First-principles data

At the r2SCAN+rVV10 level, Ag2GeRaS4 (space group #152) shows a shear modulus of 20 GPa and an E of 52 GPa.
At the r²SCAN level, AgCa2N (space group #166) shows a density of 4.06 g/cm3, an E_compound − E_competing phases of 56 meV/atom, an E_coh of 3.61 eV atom⁻¹ and an electronic DOS g(E_F) of 0.05 per eV per atom.
According to HSE, Ca3Cu12PdO16 (space group Fmm2) has a theoretical band gap of 2.21 eV.
According to r²SCAN, ScZrFe2RuAl (space group Cmc21) has an atomic volume of 15.7 Å³ per atom.
According to r²SCAN, D019 Co3W has a density of 13.02 g/cm3, an E_compound − E_competing phases of 88 meV/atom, an E_coh of 5.45 eV atom⁻¹ and an electronic DOS g(E_F) of 0.67 per eV per atom.
At the r2SCAN+D4 level, LiB2C2 (space group R-3m) shows a formation energy per atom of -0.03 eV atom⁻¹.
At the r²SCAN level, MoO6Tc (space group #225) shows an atomic volume of 13.3 Å³ per atom.
According to DD-r2SCANH with spin-orbit coupling, PSeSi (space group #14) has a bandgap difference (lowest direct − fundamental, DD-r2SCANH) of 0.27 eV.
At the r²SCAN level, Ge11Sr20(1 0 1) surface (space group #38) (remark: on the second side of (101), C next to Sr, H to Ge and Sr) shows an energy barrier for dissociating gaseous CH4 on the surface (r²SCAN) of 0.74 eV, a r2SCAN activation energy for dissociation of adsorbed CH4 of 0.90 eV, an energy of the CH4 dissociation transition state with the r2SCAN functional of 0.74 eV and a CH4 dissociated-state energy with the fragments next to each other (r2SCAN meta-GGA) of -0.17 eV.
At the HSE level, O7Sm2Ti2 (space group #227) shows a formation energy per atom of -3.45 eV atom⁻¹.
At the HSE level, BaPr2NiO5 (space group P4/mbm) (remark: 4f levels left out) shows a theoretical band gap of 4.14 eV.
According to r²SCAN, CoO3Sc perovskite has a shear modulus of 118 GPa and an E of 303 GPa.